DFT results

Compound; Symmetry; System; Functional; Remark; Result
gas-phase abstraction Ru(CH3)Cp(CO)2 + O → Ru(CH2)Cp(CO)2 + OH; -; -; ωB97X-D3(BJ); -; "C-H distance (reacting bond in the first reactant) 1.10 Å; C-H Mayer bond order (reacting bond in the first reactant) 0.96; Hirshfeld charge on the Ru in the first reactant 0.33 e; Hirshfeld charge on the C at the reaction site in the first reactant -0.25 e"
WSi₂; I4/mmm; W–Si vacancy pair; r2SCAN + transition-state theory with r2SCAN vibrations; "this method missed its lab check on diffusion in compounds; a lower path may exist; uses lower magnetic states in which it wasn't relaxed"; log10 of the defect's own diffusion coefficient in cm²/s at 300 °C (in the basal plane) -38.8
Au; Fm3̄m; He interstitial at the (111) intrinsic stacking fault, relative to the most stable bulk site; r2SCAN (VASP); not checked against measurements; "site energy (0.0 Å from the fault's middle, beside 6 Au) -0.091 eV; site energy (0.3 Å from the fault's middle, beside 4 Au) -0.142 eV; site energy (1.5 Å from the fault's middle, beside 3 Au) -0.130 eV; site energy (4.5 Å from the fault's middle, beside 6 Au) -0.024 eV; site energy (12.3 Å from the fault's middle, beside 4 Au) 0.023 eV"
5-atom niobium cluster supported on hydroxylated α-Al₂O₃(0001) bearing 15.3 bridging OH per square nanometre; -; -; r2SCAN+rVV10; "this method missed its lab check; reactions weren't searched for, so a lower one may exist"; energy of a form that breaks surface bonds, relative to the lowest intact form -1.93 eV
wurtzite AlN; P63mc; S on N's site next to Zr on Al's site, charge +1, spin 1/2, about Cs symmetry, nucleus: Al with 3 N at 1.85 to 1.86 Å and 1 S at 2.20 Å, 3.83 Å from the atom with the most spin; PBEsol on HSE06 geometries; -; "quadrupole coupling eQVzz/h of ²⁷Al 11.1 MHz; net spin on the atom (in its Voronoi cell) 0.019 electrons"
Cu; Fm3̄m; ordered Os-for-Cu substitution (1 per 16 Cu sites), neutral Cu₁₅Os cell with Im-3m symmetry, [110] tension, lateral contraction and shears free to relax; r2SCAN meta-GGA; run without spin, though a magnetic state lies lower at the highest stress; "true tensile stress (at 1% tensile strain) 1.43 GPa; true tensile stress (at 2.5% tensile strain) 3.12 GPa; true tensile stress (at 5% tensile strain) 4.80 GPa; true tensile stress (at 6.2% tensile strain) 5.08 GPa; true tensile stress (at 6.7% tensile strain) 5.11 GPa; true tensile stress (at 7.5% tensile strain) 5.03 GPa"
GeH₄/r-TiO₂(110) (clean); -; coverage 0.87 per nm², reacted: split into GeH3 (on O) and H (on O), 1 Ge-H bond opened; r2SCAN+rVV10; "not checked against measurements; electrons probably enter the slab's conduction band, so it's sensitive to the cell and method; depends on the slab's thickness; other products may be lower"; reactive adsorption energy from the gas (negative if exothermic) -0.78 eV
Ru; P63/mmc; Al-Ti pair (Al on Ru's site and Ti on Ru's site), 96-site supercell, 4.23 Å apart, on lattice sites 4.27 Å apart, sharing 3 host neighbours; r2SCAN meta-GGA; -; "change in the relaxation volume on pairing 0.2 Å³; largest displacement of a host atom 0.03 Å; Bader charge of Al 1.99 e; shortest Al-Ru distance 2.66 Å; displacement of Al off the lattice site 0.01 Å; Bader charge of Ti 1.42 e"
adsorbate-free Mo(110); -; "C atom (bonded to H and 2 C, and to Mo of the surface; one of 2 alike) of intact adsorbed Pt(MeCp)Me3, coverage = 0.89/nm2"; r2SCAN on r2SCAN+rVV10 geometries; partly dissociated, with a bond stretched by over 18%; range of the initial-state C 1s shifts over the like atoms (highest less lowest) 0.05 eV
dissociation of adsorbed MoI₄ into MoI₃* and I* on Si-terminated Mo₅Si₃(110); -; -; optB88-vdW//rev-vdW-DF2; "the same calculation in rev-vdW-DF2 missed its lab check; it probably has a faster way to split; only an estimate, as no saddle converged"; "activation barrier from the adsorbed reactant 0.42 eV; energy of the transition state relative to the gas-phase reactant -3.17 eV"
solid Al2(C12H18N2O2)(Me)4 (C12H18N2O2 has SMILES CC([O-])=CC(C)=NCCN=C(C)C=C(C)[O-]); -; molecular crystal in the P1̄ structure, primitive cell of 1 formula unit; rev-vdW-DF2; "this method missed its lab check on differences between like compounds; melting and decomposition are ignored; this method overstates metal-organics' vapor pressures, on average over tenfold; a very soft mode may overstate the entropy and pressure; this functional's sublimation energies depend on the pseudopotentials"; "log10 of the vapor pressure in Pa (150 °C) 0.5; log10 of the vapor pressure in Pa (200 °C) 2.6; log10 of the vapor pressure in Pa (250 °C) 4.2"
the gas-phase dissociative ionization e⁻ + Fe(CO)4(PF3) → Fe(CO)3(PF3) + CO⁺ + 2 e⁻; -; -; r2SCAN-D4//ωB97X-D3(BJ); "not checked against measurements; the double hybrid and the other functionals disagree; a ground state's spin is unsure"; thermochemical threshold energy at 0 K 15.74 eV